Formula; Case; Functional; Remark; E − E(N on surface) [eV]
subsurface nitrogen occupying an interstitial position in Al-terminated NiAl(100); 7 N adatoms per cell (10.6 nm⁻²), the most weakly bound one moved to its preferred site between 2.15 and 4.3 Å deep while the rest remain adsorbed; BEEF-vdW on rescaled rev-vdW-DF2 geometries; the same calculation in rev-vdW-DF2 missed its lab check on pure metals; 3.22
interstitial N beneath the mixed Si/Ti-terminated (131) surface of C54 TiSi2; axes a < b < c, the most weakly bound atom of an adsorbed layer of 5.4 N atoms/nm² (4 per cell), with the others left on the surface, most stable site 2.15 to 4.3 Å deep; BEEF-vdW on rescaled rev-vdW-DF2 geometries; the same calculation in rev-vdW-DF2 missed its lab check on pure metals; 1.86
subsurface interstitial N under the Mo(111) surface; the most weakly bound atom of an adsorbed layer of 9.7 N atoms/nm² (5 per cell), with the others left on the surface, most stable site up to 2.15 Å deep; rev-vdW-DF2; "this method missed its lab check on pure metals; the layer reconstructs the surface, and other reconstructions may be lower; metastable, as a structure with one of the layer's atoms under the surface lies lower"; 0.78
subsurface N interstitial in Rh(100); weakest-bound N at 10.4 atoms/nm² (6/cell), most stable subsurface site at depth ≤ 2.15 Å, others still adsorbed; BEEF-vdW on rescaled rev-vdW-DF2 geometries; "the same calculation in rev-vdW-DF2 missed its lab check on pure metals; a whole plane shifted sideways, so it may depend on the slab's size; metastable, as a structure with one of the layer's atoms under the surface lies lower; reference state: metastable, as a structure with two adatoms bonded lies lower"; 0.27